[PBEsol ΔSCF on r²SCAN+rVV10 geometries] OH-terminated α-cristobalite SiO2(101) bearing 4.9 single Si–OH groups per square nanometer, surface O atom (bonded to Si, and to Si of the adsorbate; level with the adsorbate-free surface's top heavy atom) beside the adsorbed product of the step O-SiMe2(NMe2)* + O3 → O-SiMe2(NMeCH2-OOOH)* (earlier: SiMe2(NMe2)2 binds at O-H and loses NMe2 as HNMe2), coverage 0.61 per nm² (remark: its lab check passed, but had no case like this; the product may have lower forms): core-level O 1s binding energy (from the vacuum level of the adsorbate-free surface, calibrated to one measured line) = 537.79 eV, core-level O 1s binding-energy shift (relative to the substrate's own line) = -0.15 eV